With PET-OMat-S (machine-learned potential), we obtain for Ge1 S1 Se1 Sn1 (Pmc2$_{1}$) a min. optical phonon freq. at Γ (imag. as negative) of 27.32 cm⁻¹. Calculations on Al2 As5 Ga2 In1 (I$\bar{4}$m2) with PBEsol yield a min. optical phonon freq. at Γ (imag. as negative) of 49.13 cm⁻¹. Calculations on Al1 As1 Ga4 P4 (R3m) with SevenNet-l3i5 (machine-learned potential) yield a min. optical phonon freq. at Γ (imag. as negative) of 48.81 cm⁻¹. Calculations on As2 Ni1 (C2/c) with PBEsol yield a min. optical phonon freq. at Γ (imag. as negative) of 39.51 cm⁻¹. Calculations on Ho1 Sb2 Sc1 (R$\bar{3}$m) with MACE-MPA-0 (machine-learned potential) yield a min. optical phonon freq. at Γ (imag. as negative) of 99.86 cm⁻¹. Calculations on F1 Ta1 V1 (Cm) with LDA yield a min. optical phonon freq. at Γ (imag. as negative) of 111.0 cm⁻¹. Calculations on Al1 Cr1 Mo1 (I4mm) with PBE (remark: doubtful) yield a min. optical phonon freq. at Γ (imag. as negative) of 179.0 cm⁻¹. With MACE-MPA-0+D3(BJ) (machine-learned potential), we obtain for Bi1 I6 Sb1 (R3) a min. optical phonon freq. at Γ (imag. as negative) of 35.29 cm⁻¹. With PET-OMat-S (machine-learned potential), we obtain for As2 Ca1 V2 (P$\bar{3}$m1) a min. optical phonon freq. at Γ (imag. as negative) of 97.84 cm⁻¹. With PBE, we obtain for Pb3 S2 Se1 (P$\bar{3}$m1) a min. optical phonon freq. at Γ (imag. as negative) of 28.76 cm⁻¹. With RPBE+D3, we obtain for Bi1 Sb1 Se1 Te2 (R3m) a min. optical phonon freq. at Γ (imag. as negative) of 43.46 cm⁻¹. With PBEsol, we obtain for Al1 In1 O3 (R3c) a min. optical phonon freq. at Γ (imag. as negative) of 145.8 cm⁻¹, an average high-frequency dielectric constant of 4.191, an isotropically averaged refractive index n(λ → ∞) of 2.047 and a n$_{e}$ − n$_{o}$ of -0.064. Calculations on C2 Si1 Ta1 (P6$_{3}$mc) with PET-OMat-S (machine-learned potential) yield a min. optical phonon freq. at Γ (imag. as negative) of 60.15 cm⁻¹. Calculations on a nanosheet of C (R$\bar{3}$m) (2-layer stack) with r2SCAN+rVV10 yield a min. optical phonon freq. at Γ (imag. as negative) of -29.85 cm⁻¹. Calculations on Mo1 N2 W1 (P3m1) with PBEsol yield a min. optical phonon freq. at Γ (imag. as negative) of 91.69 cm⁻¹. Calculations on Al2 As3 Ga1 In3 P3 (Cm) with PBEsol yield a min. optical phonon freq. at Γ (imag. as negative) of 56.97 cm⁻¹. Calculations on Al4 Ga1 P5 (Imm2) with PBE yield a min. optical phonon freq. at Γ (imag. as negative) of 92.43 cm⁻¹. With PET-OMat-S (machine-learned potential), we obtain for C1 N3 Zr4 (C2/m) a min. optical phonon freq. at Γ (imag. as negative) of 147.0 cm⁻¹. Calculations on Al1 N5 Sc4 (C2/m) with PBE yield a min. optical phonon freq. at Γ (imag. as negative) of 191.0 cm⁻¹. Calculations on Fe1 Ga1 Mn1 Pt1 (F$\bar{4}$3m) with PBE yield a min. optical phonon freq. at Γ (imag. as negative) of 158.7 cm⁻¹. Calculations on Ba2 Ge1 Si1 (Amm2) with MACE-MPA-0 (machine-learned potential) yield a min. optical phonon freq. at Γ (imag. as negative) of 65.56 cm⁻¹. With PBEsol, we obtain for Ge2 Si2 V1 W1 (P4/mmm) a min. optical phonon freq. at Γ (imag. as negative) of 157.6 cm⁻¹. With MACE-MPA-0 (machine-learned potential), we obtain for Hf5 N6 Zr1 (C2/m) a min. optical phonon freq. at Γ (imag. as negative) of 84.43 cm⁻¹. With PET-MAD-S 1.6+D3(BJ) (machine-learned potential), we obtain for ZnAl2P2I2 (Fmm2) a min. optical phonon freq. at Γ (imag. as negative) of 66.56 cm⁻¹. Calculations on Au1 Ni1 Sb2 (P$\bar{3}$m1) with PET-OMat-S (machine-learned potential) yield a min. optical phonon freq. at Γ (imag. as negative) of 64.04 cm⁻¹. Calculations on La1 Nb1 O8 Si2 (I$\bar{4}$m2) with PBEsol yield a min. optical phonon freq. at Γ (imag. as negative) of 81.53 cm⁻¹, an average high-frequency dielectric constant of 4.614, an isotropically averaged refractive index n(λ → ∞) of 2.148 and a n$_{e}$ − n$_{o}$ of 0.086. Calculations on Al2 As1 Ga3 Sb4 (Imm2) with PET-OMAD-S (machine-learned potential) yield a min. optical phonon freq. at Γ (imag. as negative) of 45.13 cm⁻¹. Calculations on Fe2PtNi (Pmmm) with EAM (force field) yield a min. optical phonon freq. at Γ (imag. as negative) of 92.75 cm⁻¹. With MACE-MPA-0 (machine-learned potential), we obtain for Co1 Ni1 W2 (Pmmm) a min. optical phonon freq. at Γ (imag. as negative) of 60.20 cm⁻¹. Calculations on Hf2ZrCN2 (Imm2) with SevenNet-0 (machine-learned potential) yield a min. optical phonon freq. at Γ (imag. as negative) of 99.08 cm⁻¹. With PBEsol, we obtain for WMo2Si6 (C222) a min. optical phonon freq. at Γ (imag. as negative) of 169.8 cm⁻¹. With PBEsol, we obtain for C1 Hf3 N1 Zr1 (Amm2) a min. optical phonon freq. at Γ (imag. as negative) of 49.80 cm⁻¹.